Computed values

When Al₂Cd₄PNO₄ (Cm) is calculated with MACE-MPA-0 (machine-learned potential), the heat of formation is -1.24 eV atom⁻¹.
We ran r2SCAN on Ni5InP (P4/mmm) and found that its e-ph resistivity at room temperature (I ∥ ab) is 13.48 uOhm cm, its ρ_c (phonon-limited, 300 K) is 8.705 uOhm cm, its λ_e-ph is 0.091 and its mean free path l_e of conduction electrons at room temperature is 24.57 nm.
We ran PBEsol on Y₂Au₂Al intermetallic (Cmmm) (remark: without LO-TO splitting) and found that its top zone-centre optical mode is 292 1/cm.
We ran PET-MAD-S 1.6 (machine-learned potential) on SrRaSeTe (R3m) and found that its K_0 is 34 GPa.